orthorhombic La3YSb4 (Cmmm, No. 65), neutral La vacancy (V_La) (site 1 of 2), 32-atom host supercell by N12 → density of states within about 0.4 eV of the Fermi level 0.512 states/eV per atom
monoclinic SnSi9 (Cm, No. 8), Al incorporated on the Si sublattice (Al_Si) (site 4 of 5), 1/45 substitution by BEEF-vdW → calculated widest gap near the Fermi level 0.321 eV, calculated gap between filled and empty levels 0.000 eV
KNaTa2O6 (Amm2), neutral Na vacancy, 40-atom cell, from the pure elements by DFT-PBEsol → formation energy 4.13 eV
orthorhombic Pd2B (Pnnm, No. 58), (010) facet, film thickness 10.2 Å by SG4 → density of states within about 0.2 eV of the Fermi level 0.293 states/eV per atom